DFT results

Formula & Case & Theory & Remark & Result \\
\hline
free-standing ZrO2 slab (parent phase: tetragonal P42/nmc, orientation: (101), cation layers: 5) & indexed on a 3.6 × 3.6 × 5.2 Å cell, with 4 HF taken up on each face per 45 Å² cell & r²SCAN+rVV10 & not checked against measurements & cation layer 1–2 spacing (surface layer = 1, avg. of both sides) 2.969 angstrom; cation layer 2–3 spacing (surface layer = 1, avg. of both sides) 2.970 angstrom \\
free-standing Hf0.5Zr0.5O2 slab (parent phase: tetragonal P42/nmc, orientation: (101), cation layers: 6) & indexed on a 3.6 × 3.6 × 5.2 Å cell, Hf and Zr in alternate planes, with 2 H2O taken up on each face per 45 Å² cell & r²SCAN+rVV10 & not checked against measurements; sensitive to the arrangement of H & interlayer separation Δz between cation planes 1 and 2 (plane 1 on the higher-vacuum-level side) 3.026 angstrom; interlayer separation Δz between cation planes 2 and 3 (plane 1 on the higher-vacuum-level side) 2.969 angstrom; interlayer separation Δz between cation planes 3 and 4 (plane 1 on the higher-vacuum-level side) 2.960 angstrom; interlayer separation Δz between cation planes 4 and 5 (plane 1 on the higher-vacuum-level side) 2.967 angstrom; interlayer separation Δz between cation planes 5 and 6 (plane 1 on the higher-vacuum-level side) 3.030 angstrom \\
slab model of the antipolar orthorhombic Pbca HfO2 (100) surface (free-standing, 6 cation layers) & indexed on a 10.0 × 5.2 × 5.0 Å cell, bare & r²SCAN+rVV10 & not checked against measurements & cation layer 1–2 spacing (surface layer = 1, avg. of both sides) 2.248 angstrom; cation layer 2–3 spacing (surface layer = 1, avg. of both sides) 2.693 angstrom; cation layer 3–4 spacing (surface layer = 1, avg. of both sides) 2.297 angstrom \\